First-principles data

[hybrid DFT (HSE06)] interstitial H near the interface of HfO2 on GaN(0001), 1.1 Å into the amorphous HfO2 from interface 1, the Ga face, (0001), of GaN against HfO2, bonded to 1 O at charge +1, bonded to 1 Ga + 1 Hf at charge -1 (remark: one site in one model; one charge is only metastable; the H stays a proton, with its electrons on the stack's own atoms; this method missed its lab check; includes rebonding): defect transition level above the valence band of GaN for charge 0 → +1, without lattice relaxation after the transition = 2.76 eV, Franck-Condon relaxation energy in charge state +1 after the vertical transition from 0 = 2.60 eV, configuration-coordinate difference ΔQ between the +1 and 0 charge states = 24.2 amu^½ Å
[binary-encounter-Bethe (BEB) theory on G0W0 levels//ωB97X-D3(BJ)] gaseous TaCl3(NEtMe), name: trichloro(ethylmethylamido)tantalum (remark: not checked against measurements): total EI cross section (8 eV) = 0.155 Å², total EI cross section (10 eV) = 0.469 Å², total EI cross section (12 eV) = 1.09 Å², total EI cross section (15 eV) = 4.31 Å², total EI cross section (20 eV) = 10.5 Å², total EI cross section (30 eV) = 18.9 Å²
[binary-encounter-Bethe (BEB) theory on G0W0 levels//ωB97X-D3(BJ)] gaseous Ag(O2CH), name: (formato)silver (remark: not checked against measurements): peak total electron-impact ionisation cross-section = 11.3 Å², electron energy E_max at peak ionization cross section = 90 eV
[r²SCAN+rVV10] anatase TiO2(001) ALD starting surface with 4.7 terminal hydroxyls (OH) per nm², reaction O-H* + Si2Cl6 → O-Si(SiCl3)Cl2* + HCl (first ligand exchange; SiCl3 = trichlorosilyl), 1.28 nm² cell (remark: this method missed its lab check on barriers; other bonds change too; the path ends above the lowest product, and the step's own rise may be far lower; the saddle may be that of another motion): maximum uphill energy along the full pathway through desorption, from any state to any later one = 0.60 eV
[HSE06 ΔSCF on r²SCAN+rVV10 geometries] α-cristobalite SiO2(101) with 4.9 single silanols per nm², C atom (in C4H13N2OV; bonded to 3 H and N; one of 4 alike) of the adsorbed product of the step O-V(NMe2)3* + H2O → O-V(NMe2)2(OH)* + HNMe2 (earlier: V(NMe2)4 binds at O-H and loses NMe2 as HNMe2), coverage 0.61 per nm² (remark: not checked against measurements; the product may have lower forms): C 1s core-level shift with respect to C bound to 4 H atoms in gaseous CH4 = 0.45 eV
[LAK with a full core hole on r²SCAN geometries] indium gallium oxide (amorphous, 2 In per 1 Ga), O atom (of a hydroxyl; neighbours Ga at 1.90 Å (which has 5 O), In at 2.08 Å (5 O); H at 0.987 Å; 0.99 Å from the defect) at interstitial H (charge +1; as a hydroxyl; nearest metals Ga at 2.5 Å, In at 2.7 Å, In at 2.8 Å, Ga at 3.1 Å and In at 3.1 Å) (remark: such values missed their lab check; a learned potential made the glass; includes a lasting rearrangement of the glass): chemical shift of the O K absorption edge onset vs. the same atom with the defect absent = 1.80 eV, shift of the intensity-weighted mean energy of the O K-edge absorption vs. the same atom with the defect absent = 1.12 eV
[HSE06-D3(BJ)//r²SCAN+rVV10 with a CCSD(T) cluster correction] H-terminated 4H-SiC(000-1) (one H per surface C atom), etch step (*Si)3CH + CF3(g) → (*Si)3C• + CHF3(g) (CF3• taking H), 0.98 nm² cell (remark: this method missed its lab check on barriers; on the hexagonally stacked one of this polytype's two terraces; semilocal DFT tends to lower or remove radicals' barriers): forward barrier from the adsorbed state = 0.31 eV, ΔE_TS vs. isolated reactants = 0.16 eV, E_a,rev (from adsorbed products) = 0.73 eV, largest forward energy span between any two states of the reaction profile, including desorption = 0.31 eV
[B3LYP-D4/C-PCM] third transition state in the aqueous oxidation of the Ge-Si bond of Ge(OH)3-SiH3 (a cluster model of SiGe) by HO2⁻, 3 further explicit waters, etchant at 1 mol/L, multistep oxidation; at this point: Ge-O forms and O-O breaks: Ge-Si bond distance (bond to the leaving group) = 2.887 angstrom, imaginary frequency magnitude = 272 cm-1, length of the partially formed Ge-O bond = 2.544 angstrom, angle of the bond being formed to the leaving-group bond = 36 deg
[r²SCAN + one-dimensional multiphonon theory with HSE06 coupling] baddeleyite-type hafnia, vacancy–strontium defect pair (V_O–Sr_Hf), on the O site with 3 Hf neighbours at a mean 2.08 Å, net spin 1 μB at charge +1 and 0 μB at charge 0 (remark: one charge is never the lowest (negative U); one charge would lose its carrier to a band; the host also self-traps holes; from an extrapolated curve; such values missed their lab check badly, and real capture can be far faster): σ_p(T = 300 K) for direct multiphonon capture of a hole at a defect of charge 0 = 6.4e-18 cm²
[harmonic transition-state theory on RPBE//rev-vdW-DF2] reaction MoH2Cp2* → MoHCp2* + H* on Mo(110) precovered with 6.8 O per nm², 1.75 nm² cell (remark: an adsorbate's ring lies on the surface, and has nearly left its metal; may be too fast, as any rise to the separated fragments isn't counted): log10(k_1/s⁻¹), forward step, T = 200 °C = 11.6, log10(k_1/s⁻¹), forward step, T = 300 °C = 11.9, log10(k_1/s⁻¹), forward step, T = 400 °C = 12.1
[r²SCAN-D4//ωB97X-D3(BJ)] the gas-phase protolysis Ti(CH3)Cl3 + HCOOH → Ti(HCOO)Cl3 + CH4 (remark: the same calculation in ωB97M-V missed its lab check on activation energies): H(TS) − H(separated reactants) at 298 K on the singlet (S = 0) surface = 1.3 kJ/mol
[r²SCAN on HSE06 geometries] θ-Al2O3 [C2/m], Mg on Al's site next to interstitial H, charge -1, spin 1/2, on the Al site with 6 O at a mean 1.93 Å, about C1 symmetry, nucleus: Mg with 6 O at 1.97 to 2.12 Å, part of the defect, 2.52 Å from the atom with the most spin (remark: this charge is never the stable one): ²⁵Mg quadrupolar coupling constant C_Q = 5.56 MHz, Voronoi atomic spin population ρ = -0.002 electrons